r²SCAN gives the 119Sn Mössbauer parameters of intermetallic Ba₂Au₄ZnSn₃ (space group P4̄m2) an average isomer shift relative to CaSnO₃ or SnO₂ of 1.96 mm/s. r²SCAN predicts that the 119Sn Mössbauer spectrum of La2Pt4CuSn3 (space group P-4m2) has an average isomer shift relative to CaSnO₃ or SnO₂ of 1.57 mm/s.